bare Mo(110), Cl atom (in ClTi; bonded to Ti, and to Mo of the surface) of the adsorbed product of the step TiCl2* → TiCl* + Cl* (earlier: TiCl4 dissociates at its bond to Cl, then the fragment gives Cl to the face), coverage 0.89 per nm² by r²SCAN on r²SCAN+rVV10 geometries (remark: the product may have lower forms) → Bader atomic charge q(Cl) in the electronic ground state -0.67 e, Bader charge of Cl with the core hole (hole charge included) -0.09 e, Bader electrons gained by the adsorbate upon core-hole creation (overestimates the charge transfer) 0.68
the gas-phase dissociative ionization e⁻ + GeCl3(NEtMe) → GeCl2(NEtMe)⁺ + Cl + 2 e⁻ by B2GP-PLYP-D3(BJ)//ωB97X-D3(BJ) (remark: not checked against measurements) → 0 K thermochemical threshold energy 10.97 eV
the reaction N2H4* + O* → NH2NH* + OH* on Ru(0001) precovered with 5.9 O per nm², 1.02 nm² cell by RPBE//rev-vdW-DF2 (remark: a lower minimum lies just before the saddle) → E_act vs. separately adsorbed reactants 0.43 eV
bare NiAl (110) substrate, C atom (bonded to H and 2 C, and to Ni of the surface; one of 2 alike) of intact adsorbed thiophene, surface coverage 1.08 nm⁻² by RPBE ΔSCF on r²SCAN+rVV10 geometries (remark: its lab check passed, but had no case like this) → C 1s core-level binding energy relative to E_F (calibrated against one experimental peak) 284.41 eV
protolytic equilibrium [AsCl(OH)2] ⇌ [AsOCl(OH)]⁻ + H⁺ in aqueous medium by ωB97M-V/SMD//B3LYP-D4 with no outer waters and a literature proton hydration energy (remark: this method missed its lab check; the method's mean absolute error on like measurements is 4.1 log units) → negative base-10 logarithm of the acid dissociation constant at 25 °C 7.7, ΔG°_rxn(25 °C) 43.9 kJ mol⁻¹
SiMe3Cl adsorbed on bare bixbyite In2O3(111), molecular adsorption, coverage 0.56 nm⁻² by r²SCAN+rVV10 (remark: at best metastable, as a reacted form is lower in r2SCAN+rVV10) → net charge of the adsorbed species by Bader partitioning 0.04 e, change in vacuum level on adsorption -0.63 eV
HfF4(100) surface, reaction HfI* + F* + SiI4(g) → HfI2* + SiFI3(g) at a top Hf atom (originally bonded to 6 F), 1.52 nm² supercell by ωB97M-V//r²SCAN+rVV10 (remark: not checked against measurements; a state may be metastable) → reaction energy of the ligand's uptake -0.18 eV
otherwise H-passivated Si(001)-2×1 surface, reaction I* + H* → HI(g) (recombinative desorption) at the two atoms of one dimer (Ge-I and Ge-H), 2.36 nm² supercell by RPBE//r²SCAN+rVV10 (remark: not checked against measurements) → net reaction energy to the desorbed, separated products 1.79 eV